First-principles data

1. triclinic Cs5BiO5 (P1, no. 1): DFT-r2SCAN energy of formation -1.35 eV/atom